Within r²SCAN, the 197Au Mössbauer spectrum of Mg2AuIn2 (I4/mmm) is found to have a quadrupole splitting (Au) of 0.09 mm/s. Within r²SCAN, the Mössbauer hyperfine parameters of 197Au in SrPtAu (Imma) is found to have a quadrupole splitting (Au) of -3.26 mm/s, a field gradient Vzz (Au) of -30.4 ×10²¹ V/m² and a field gradient's asymmetry (Au) of 0.24. The Mössbauer hyperfine parameters of 193Ir in HfTi₂IrAu₂Al₃ (Amm2) was studied in r²SCAN, where its quadrupole splitting (Ir) equals -2.29 mm/s, its field gradient Vzz (Ir) equals -14.7 ×10²¹ V/m² and its field gradient's asymmetry (Ir) equals 0.26. The Mössbauer hyperfine parameters of 193Ir in ullmannite-type BiIrSe was studied in r²SCAN, where its quadrupole splitting (Ir) equals -0.72 mm/s, its field gradient Vzz (Ir) equals -4.64 ×10²¹ V/m² and its field gradient's asymmetry (Ir) equals 0.00. The Mössbauer hyperfine parameters of 197Au in CaAgAu (Pnma) was studied in r²SCAN, where its quadrupole splitting (Au) equals 2.24 mm/s, its field gradient Vzz (Au) equals 18.3 ×10²¹ V/m² and its field gradient's asymmetry (Au) equals 0.99. Within r²SCAN, the Mössbauer hyperfine parameters of 197Au in Sc₄AuZn₃ (P4/mmm) is found to have a quadrupole splitting (Au) of -1.09 mm/s, a field gradient Vzz (Au) of -10.3 ×10²¹ V/m² and a field gradient's asymmetry (Au) of 0.00. Within r²SCAN, the Mössbauer hyperfine parameters of 193Ir in IrPd₂Sn₄ (R-3m) is found to have a quadrupole splitting (Ir) of -2.91 mm/s, a field gradient Vzz (Ir) of -18.9 ×10²¹ V/m² and a field gradient's asymmetry (Ir) of 0.00. The Mössbauer hyperfine parameters of 197Au in Cs₂LiAuCl₆ (I4/mmm) was studied in r2SCAN+rVV10, where its quadrupole splitting (Au) equals -1.38 mm/s, its field gradient Vzz (Au) equals -13.0 ×10²¹ V/m² and its field gradient's asymmetry (Au) equals 0.00. The Mössbauer hyperfine parameters of 197Au in Y₂Pd₃AuSi₄ (P-4m2) was studied in r²SCAN, where its quadrupole splitting (Au) equals -0.78 mm/s, its field gradient Vzz (Au) equals -7.38 ×10²¹ V/m² and its field gradient's asymmetry (Au) equals 0.00. Within r²SCAN, the 193Ir Mössbauer spectrum of ScRhIr2B2 (Cmmm) is found to have a quadrupole splitting (Ir) of 1.47 mm/s, a field gradient Vzz (Ir) of 8.32 ×10²¹ V/m² and a field gradient's asymmetry (Ir) of 0.97. The Mössbauer hyperfine parameters of 193Ir in Sc₃IrZn₈ (R3m) was studied in r²SCAN, where its quadrupole splitting (Ir) equals 0.21 mm/s, its field gradient Vzz (Ir) equals 1.33 ×10²¹ V/m² and its field gradient's asymmetry (Ir) equals 0.00. Within r²SCAN, the 193Ir Mössbauer spectrum of BaIrTeO6 (P312) is found to have a quadrupole splitting (Ir) of -4.93 mm/s, a field gradient Vzz (Ir) of -31.0 ×10²¹ V/m² and a field gradient's asymmetry (Ir) of 0.44. Within r²SCAN, the Mössbauer hyperfine parameters of 193Ir in HgIr₂S₄ (Fd-3m) is found to have a quadrupole splitting (Ir) of -1.98 mm/s, a field gradient Vzz (Ir) of -12.9 ×10²¹ V/m² and a field gradient's asymmetry (Ir) of 0.00. Within r²SCAN, the Mössbauer hyperfine parameters of 193Ir in Ca₄IrIn (P-1) is found to have a quadrupole splitting (Ir) of -4.17 mm/s, a field gradient Vzz (Ir) of -27.0 ×10²¹ V/m² and a field gradient's asymmetry (Ir) of 0.09. Within r²SCAN, the Mössbauer hyperfine parameters of 197Au in La₂AuAl₇ (P-4m2) is found to have a quadrupole splitting (Au) of -1.42 mm/s, a field gradient Vzz (Au) of -13.4 ×10²¹ V/m² and a field gradient's asymmetry (Au) of 0.00. Within r²SCAN, the Mössbauer hyperfine parameters of 197Au in SrLaAu (Cmcm) is found to have a quadrupole splitting (Au) of -1.67 mm/s, a field gradient Vzz (Au) of -15.3 ×10²¹ V/m² and a field gradient's asymmetry (Au) of 0.42. Within r²SCAN, the Mössbauer hyperfine parameters of 193Ir in La₈Rh₃IrAu₄ (R-3m) is found to have a quadrupole splitting (Ir) of -0.76 mm/s, a field gradient Vzz (Ir) of -4.93 ×10²¹ V/m² and a field gradient's asymmetry (Ir) of 0.00. The 197Au Mössbauer spectrum of Hf5Ru4Au (P4/mmm) was studied in r²SCAN, where its quadrupole splitting (Au) equals 0.29 mm/s, its field gradient Vzz (Au) equals 2.72 ×10²¹ V/m² and its field gradient's asymmetry (Au) equals 0.00. The Mössbauer hyperfine parameters of 197Au in Ni₂AuAl₂ (P4/mbm) was studied in r²SCAN, where its quadrupole splitting (Au) equals 0.91 mm/s, its field gradient Vzz (Au) equals 8.55 ×10²¹ V/m² and its field gradient's asymmetry (Au) equals 0.00. Within r²SCAN, the Mössbauer hyperfine parameters of 197Au in PtAgAu₂ (Cmmm) is found to have a quadrupole splitting (Au) of 1.33 mm/s, a field gradient Vzz (Au) of 11.3 ×10²¹ V/m² and a field gradient's asymmetry (Au) of 0.83. The Mössbauer hyperfine parameters of 197Au in AuBi₂Te (R-3m) was studied in r2SCAN+rVV10, where its quadrupole splitting (Au) equals 0.53 mm/s, its field gradient Vzz (Au) equals 4.97 ×10²¹ V/m² and its field gradient's asymmetry (Au) equals 0.00. Within r²SCAN, the Mössbauer hyperfine parameters of 197Au in MgCuAgAu (P4/nmm) is found to have a quadrupole splitting (Au) of -1.08 mm/s, a field gradient Vzz (Au) of -10.2 ×10²¹ V/m² and a field gradient's asymmetry (Au) of 0.00. The 197Au Mössbauer spectrum of BaCaAg2Au2 (P-3m1) was studied in r²SCAN, where its quadrupole splitting (Au) equals 1.91 mm/s, its field gradient Vzz (Au) equals 18.0 ×10²¹ V/m² and its field gradient's asymmetry (Au) equals 0.00. The Mössbauer hyperfine parameters of 197Au in BaAuZn₃ (I4mm) was studied in r²SCAN, where its quadrupole splitting (Au) equals -1.10 mm/s, its field gradient Vzz (Au) equals -10.4 ×10²¹ V/m² and its field gradient's asymmetry (Au) equals 0.00. The 197Au Mössbauer spectrum of Y3Cu2Au (P4/mmm) was studied in r²SCAN, where its quadrupole splitting (Au) equals -0.75 mm/s, its field gradient Vzz (Au) equals -7.08 ×10²¹ V/m² and its field gradient's asymmetry (Au) equals 0.00. Within r²SCAN, the Mössbauer hyperfine parameters of 193Ir in Sr₂MgIrO₆ (I4/m) is found to have a quadrupole splitting (Ir) of 0.20 mm/s, a field gradient Vzz (Ir) of 1.31 ×10²¹ V/m² and a field gradient's asymmetry (Ir) of 0.00. Within r²SCAN, the 197Au Mössbauer spectrum of Ca2LaAu2 (P4/mbm) is found to have a quadrupole splitting (Au) of 1.80 mm/s, a field gradient Vzz (Au) of 16.3 ×10²¹ V/m² and a field gradient's asymmetry (Au) of 0.53. Within r2SCAN+rVV10, the Mössbauer hyperfine parameters of 197Au in Ba₈AuBi₅ (I-4) is found to have a quadrupole splitting (Au) of -0.15 mm/s, a field gradient Vzz (Au) of -1.45 ×10²¹ V/m² and a field gradient's asymmetry (Au) of 0.00. Within r2SCAN+rVV10, the Mössbauer hyperfine parameters of 193Ir in Ta₂IrS₆ (C2/m) is found to have a quadrupole splitting (Ir) of 6.13 mm/s, a field gradient Vzz (Ir) of 38.4 ×10²¹ V/m² and a field gradient's asymmetry (Ir) of 0.45. The Mössbauer hyperfine parameters of 193Ir in Zr₃Ni₂IrZn₃ (P-62m) was studied in r²SCAN, where its quadrupole splitting (Ir) equals 3.66 mm/s, its field gradient Vzz (Ir) equals 23.8 ×10²¹ V/m² and its field gradient's asymmetry (Ir) equals 0.00. Within r²SCAN, the Mössbauer hyperfine parameters of 197Au in Ni₃Au₂Al₂ (R-3m) is found to have a quadrupole splitting (Au) of -1.15 mm/s, a field gradient Vzz (Au) of -10.9 ×10²¹ V/m² and a field gradient's asymmetry (Au) of 0.00. Within r²SCAN, the Mössbauer hyperfine parameters of 197Au in Ba₂SrCaAu (P4/mmm) is found to have a quadrupole splitting (Au) of -1.30 mm/s, a field gradient Vzz (Au) of -12.2 ×10²¹ V/m² and a field gradient's asymmetry (Au) of 0.00.